amorphous HfO2 with 6.7 OH/nm², reaction [C4H9S]* + Y(MeCp)3 → MeCp* + [C4H9S]Y(MeCp)2 (Y(MeCp)3 = tris(methylcyclopentadienyl)yttrium) at a full inhibitor layer of butanethiol (bound by BuSH + OH* → C4H9S* + H2O; 3.3 per nm²), 1.19 nm² slab cell, gas phase at 10 Pa / transition-state theory on optB88-vdW//r²SCAN+rVV10 (remark: not checked against measurements; from a constrained structure, not a true saddle; in the adsorbed product the ligand only bridges to the surface; one patch of a glass that a learned potential made; with estimated vibrations) / log10 of the reverse rate constant in s⁻¹ (250 °C): 6.3
pristine W(110), MoOCl4 adsorbed on a full inhibitor layer of aniline (bound by aniline → C6H6N* + ½ H2; 2.7 per nm²), 1.48 nm² supercell / rev-vdW-DF2//r²SCAN+rVV10 (remark: not checked against measurements; the inhibitors move aside, over an unknown barrier) / molecular adsorption energy (negative if bound): -2.80 eV
TiN(100) (clean surface), reaction [C11H19O2]* + Mo(CO)6 → [C11H19O2]Mo(CO)5* + CO at a full inhibitor layer of 2,2,6,6-tetramethyl-3,5-heptanedione (enol) (bound by Hthd → C11H19O2* + ½ H2; 1.7 per nm²), less one molecule per cell,, 1.78 nm² slab cell, gas phase at 10 Pa / transition-state theory on optB88-vdW//r²SCAN+rVV10 (remark: not checked against measurements; a lower path may exist; from a constrained structure, not a true saddle; its electronic state is in doubt; the final products' energy is unknown; with estimated vibrations) / log10 of the net rate per site in s⁻¹, ignoring competing reactions (150 °C): -33.7 / log10 of the net rate per site in s⁻¹, ignoring competing reactions (250 °C): -25.6 / log10 of the net rate per site in s⁻¹, ignoring competing reactions (350 °C): -21.7
amorphous SiO2 with 4.1 OH per nm², carrying the product of O-H* + WCl5 → O-WCl4* + HCl, H2 adsorbed, 1.45 nm² cell / r²SCAN+rVV10 (remark: not checked against measurements; one patch of a glass that a learned potential made; the precursor's own reaction is doubtful; the slab has a lower form) / molecular adsorption energy (negative if bound): -0.07 eV
pristine Cu(111), reaction RuO4 → RuO4* (between the inhibitors) at a full inhibitor layer of thiophene (bound by thiophene → C4H3S* + ½ H2; 4.7 per nm²), 1.48 nm² slab cell, gas phase at 10 Pa / transition-state theory on rev-vdW-DF2//r²SCAN+rVV10 (remark: not checked against measurements; from a constrained structure, not a true saddle; the inhibitors move aside, over an unknown barrier; the top may be a constrained point on the way into the layer; with estimated vibrations) / log10 of the reverse rate constant in s⁻¹ (250 °C): 1.8 / log10 of the reaction probability per collision (250 °C): -3.7
pristine Ru(0001), reaction Ru(tmm)(CO)3 → Ru(tmm)(CO)2* + CO* (Ru(tmm)(CO)3 = tricarbonyl(trimethylenemethane)ruthenium) at a full inhibitor layer of butyltrihydroxysilane (bound by Si(nBu)(OH)3 → SiC4H11O3* + ½ H2; 5.1 per nm²), 1.57 nm² supercell / r²SCAN+rVV10 (remark: not checked against measurements; a structure isn't fully relaxed; from a constrained structure, not a true saddle; the inhibitors move aside, over an unknown barrier) / transition-state energy (relative to the separated reactants): 5.24 eV / activation barrier (from the adsorbed state): 5.65 eV / shift of the transition-state energy by the inhibitor (inhibited less uninhibited surface, each at its best site): 9.17 eV